rock-salt tantalum monocarbide (001) surface, slab thickness = 6.7 Å
functional: GGA-PBEsol
surface energy: 1.8 J/m2
measured: TaC (phase not stated): mean surface energy = 1.29 J/m² (1373 K)

NiRhMo₂ (space group No. 139)
functional: LDA
volume: 13 Å3/atom

CuBa₂Ge₃ (space group No. 69), neutral barium vacancy (next to 4 Cu and 8 Ge), 24 atoms per supercell
functional: HSE12s
density of states N(E) averaged over approximately EF ± 0.4 eV: 0.350 states/eV per atom

Al₂PtSrSi (space group No. 107), neutral antisite platinum on the aluminum sublattice, 25 atoms per supercell
functional: r²SCAN
average outward relaxation of the first-neighbor shell around the defect: -0.022 Å
largest displacement of a host atom: 0.151 Å

NbTi₂ (space group No. 139)
functional: r2SCAN+SOC
E_f: 0.1 eV/atom

MoSrF₆ (space group No. 225)
functional: r²SCAN
spin polarization near EF: 100 %
largest atomic spin magnetic moment: 1.301 Bohr magnetons

Ga₂ZnTi₅ (space group No. 12), mercury dopant on a zinc site, 1 of 4 replaced
functional: SOGGA
remark: doubtful: it includes the strain energy of another functional's geometry
substitutional energy: 0.0 eV

MgCd2Se3 (space group C2/m)
functional: HSE
theoretical direct gap Eg,dir: 0.841 eV

PtRhSr₆ (space group No. 163), neutral rhodium vacancy, 32 atoms per supercell
functional: HSE
density of states N(E) averaged over approximately EF ± 0.4 eV: 0.564 states/eV per atom

InNb₄C₂P (11-20) surface (space group No. 187), slab thickness = 8.0 Å
functional: r2SCAN+SOC
theoretical VBM–CBM gap: 0.0 eV

ZrTeS₄ (space group No. 10), freestanding sheet, 1L
functional: EV93
EA: 4.3 eV

NiO2 (space group P63mc)
functional: r2SCAN+D3(BJ)
theoretical direct gap Eg,dir: 1.561 eV